Simulation summary

## pair of neutral H and Cs atoms in vacuum, lowest-energy electronic solution found, vs. two non-interacting atoms
scalar-relativistic PBE0 results
remark: not checked against measurements
interaction energy (0.6 Å apart): 91.25 eV
interaction energy (0.7 Å apart): 58.30 eV
interaction energy (0.8 Å apart): 37.85 eV
interaction energy (0.9 Å apart): 24.99 eV
interaction energy (1 Å apart): 16.79 eV
interaction energy (1.1 Å apart): 11.55 eV

## an isolated pair of neutral P and I atoms, lowest electronic state found, relative to the separate atoms
scalar-relativistic LDA results
remark: not checked against measurements
interaction energy (1.2 Å apart): 65.66 eV
interaction energy (1.3 Å apart): 43.94 eV
interaction energy (1.4 Å apart): 28.46 eV
interaction energy (1.5 Å apart): 17.59 eV
interaction energy (1.6 Å apart): 10.10 eV
interaction energy (1.8 Å apart): 1.641 eV

## pair of neutral N and Y atoms in vacuum, lowest-energy electronic solution found, vs. two non-interacting atoms
scalar-relativistic MP2 results
remark: not checked against measurements
interaction energy (1 Å apart): 37.76 eV
interaction energy (1.1 Å apart): 20.20 eV
interaction energy (1.2 Å apart): 9.791 eV
interaction energy (1.3 Å apart): 3.521 eV
interaction energy (1.4 Å apart): -0.313 eV
interaction energy (1.5 Å apart): -2.640 eV

## pair of neutral Ni and Te atoms in vacuum, lowest-energy electronic solution found, vs. two non-interacting atoms
scalar-relativistic LDA results
remark: not checked against measurements
interaction energy (2.2 Å apart): -4.401 eV

## pair of neutral Ti and Zn atoms in vacuum, lowest-energy electronic solution found, vs. two non-interacting atoms
scalar-relativistic CCSD(T) results
remark: not checked against measurements
interaction energy (1.8 Å apart): 4.296 eV
interaction energy (2 Å apart): 2.143 eV
interaction energy (2.2 Å apart): 1.097 eV
interaction energy (2.4 Å apart): 0.645 eV

## pair of neutral Co and Hg atoms in vacuum, lowest-energy electronic solution found, vs. two non-interacting atoms
scalar-relativistic CCSD(T) results
remark: not checked against measurements; less sure, as one determinant describes the pair poorly
interaction energy (0.9 Å apart): 278.2 eV
interaction energy (1 Å apart): 176.7 eV
interaction energy (1.1 Å apart): 114.7 eV
interaction energy (1.5 Å apart): 22.13 eV

## pair of neutral Cr and Ge atoms in vacuum, lowest-energy electronic solution found, vs. two non-interacting atoms
scalar-relativistic CCSD(T) results
remark: not checked against measurements
interaction energy (0.6 Å apart): 679.6 eV
interaction energy (0.7 Å apart): 404.7 eV
interaction energy (0.8 Å apart): 253.2 eV
interaction energy (0.9 Å apart): 159.7 eV
interaction energy (1 Å apart): 100.8 eV
interaction energy (1.1 Å apart): 64.09 eV

## pair of neutral Ge and Cs atoms in vacuum, lowest-energy electronic solution found, vs. two non-interacting atoms
scalar-relativistic Hartree-Fock results
remark: not checked against measurements
interaction energy (2.2 Å apart): 3.635 eV
interaction energy (2.4 Å apart): 1.912 eV
interaction energy (2.6 Å apart): 0.458 eV
interaction energy (2.8 Å apart): -0.412 eV

## pair of neutral Ru and W atoms in vacuum, lowest-energy electronic solution found, vs. two non-interacting atoms
scalar-relativistic r2SCAN results
remark: not checked against measurements; lacks spin-orbit coupling, which matters here
interaction energy (1.8 Å apart): -2.272 eV
interaction energy (2 Å apart): -3.640 eV

## pair of neutral B and Kr atoms in vacuum, lowest-energy electronic solution found, vs. two non-interacting atoms
scalar-relativistic r2SCAN results
remark: not checked against measurements
interaction energy (1.5 Å apart): 5.693 eV
interaction energy (1.6 Å apart): 3.946 eV
interaction energy (1.8 Å apart): 1.982 eV
interaction energy (2 Å apart): 1.019 eV
interaction energy (2.2 Å apart): 0.511 eV
interaction energy (2.4 Å apart): 0.241 eV

## an isolated pair of neutral P and Bi atoms, lowest electronic state found, relative to the separate atoms
scalar-relativistic PBE0 results
remark: not checked against measurements
interaction energy (0.3 Å apart): 7381.9 eV
interaction energy (0.35 Å apart): 4997.4 eV
interaction energy (0.4 Å apart): 3492.5 eV
interaction energy (0.45 Å apart): 2495.6 eV
interaction energy (0.5 Å apart): 1825.8 eV
interaction energy (0.6 Å apart): 1043.4 eV

## an isolated pair of neutral S and Cs atoms, lowest electronic state found, relative to the separate atoms
scalar-relativistic CCSD(T) results
remark: not checked against measurements
interaction energy (0.9 Å apart): 247.4 eV
interaction energy (1 Å apart): 170.6 eV
interaction energy (1.1 Å apart): 118.2 eV
interaction energy (1.2 Å apart): 81.22 eV
interaction energy (1.3 Å apart): 54.68 eV
interaction energy (1.4 Å apart): 36.49 eV

## an isolated pair of neutral Ca and Ga atoms, lowest electronic state found, relative to the separate atoms
scalar-relativistic Hartree-Fock results
remark: not checked against measurements
interaction energy (1.1 Å apart): 70.07 eV
interaction energy (1.2 Å apart): 48.06 eV
interaction energy (1.3 Å apart): 33.38 eV
interaction energy (1.4 Å apart): 23.59 eV
interaction energy (1.5 Å apart): 16.97 eV
interaction energy (1.6 Å apart): 12.38 eV

## pair of neutral Ti and Au atoms in vacuum, lowest-energy electronic solution found, vs. two non-interacting atoms
scalar-relativistic ωB97M-V results
remark: not checked against measurements
interaction energy (0.3 Å apart): 9742.7 eV
interaction energy (0.35 Å apart): 6520.7 eV
interaction energy (0.4 Å apart): 4466.3 eV
interaction energy (0.45 Å apart): 3142.0 eV
interaction energy (0.5 Å apart): 2275.3 eV
interaction energy (0.6 Å apart): 1265.4 eV

## pair of neutral H and In atoms in vacuum, lowest-energy electronic solution found, vs. two non-interacting atoms
scalar-relativistic MP2 results
remark: not checked against measurements
interaction energy (0.05 Å apart): 9181.0 eV
interaction energy (0.07 Å apart): 5733.3 eV
interaction energy (0.1 Å apart): 3332.9 eV
interaction energy (0.125 Å apart): 2302.7 eV
interaction energy (0.15 Å apart): 1675.0 eV
interaction energy (0.2 Å apart): 993.4 eV

## an isolated pair of neutral Mg and Lu atoms, lowest electronic state found, relative to the separate atoms
scalar-relativistic LDA results
remark: not checked against measurements
interaction energy (0.6 Å apart): 667.7 eV
interaction energy (0.7 Å apart): 384.9 eV
interaction energy (0.8 Å apart): 236.7 eV
interaction energy (0.9 Å apart): 153.8 eV
interaction energy (1 Å apart): 102.7 eV
interaction energy (1.1 Å apart): 69.36 eV